Calculations on PbSnP4N8 (011) (Pc) with r2SCAN+rVV10 yield a surface energy σ of 1.21 J/m^2. With r2SCAN, we obtain for ThTaN3 (112) (Pnma) a surface energy σ of 1.54 J/m^2. Calculations on the (100) surface of CoP (Pbca) (no spin) with r2SCAN yield a surface energy σ of 0.93 J/m^2. With PBEsol, we obtain for MnP-type NiSi (001) (no spin) a surface energy σ of 2.03 J/m^2. With r2SCAN+rVV10, we obtain for Ca7Cd4Sb4Te5 (01-18) (P-3m1) a surface energy σ of 0.60 J/m^2. Calculations on BaHgS2 (100) (I4/mcm) with r2SCAN+rVV10 yield a surface energy σ of 0.52 J/m^2. Calculations on the (100) surface of Co2FeSi (F-43m) with r2SCAN yield a surface energy σ of 2.34 J/m^2. Calculations on TaRuSi (210) (Pnma) with r2SCAN yield a surface energy σ of 2.43 J/m^2. Calculations on Zr2Be2I (0001) (P63/mmc) with r2SCAN yield a surface energy σ of 0.48 J/m^2. With r2SCAN, we obtain for Zr4CAs (131) (Cmc21) a surface energy σ of 1.65 J/m^2. Calculations on the (001) surface of Sr3CuZn2Si3 (Cmcm) with LDA yield a surface energy σ of 1.14 J/m^2. With r2SCAN, we obtain for RhSn (20-21) (P6/mmm) a surface energy σ of 1.32 J/m^2. With r2SCAN, we obtain for V3Ni10Si (112) (C2/m) a surface energy σ of 2.31 J/m^2. With PBEsol, we obtain for LaRh2B2 (116) (I4/mmm) a surface energy σ of 1.85 J/m^2. With r2SCAN, we obtain for CuMgAsO4 (110) (Cmcm) a surface energy σ of 0.91 J/m^2. Calculations on KBaRhMoO6 (100) (F-43m) with r2SCAN (remark: may be polar) yield a surface energy σ of 1.11 J/m^2.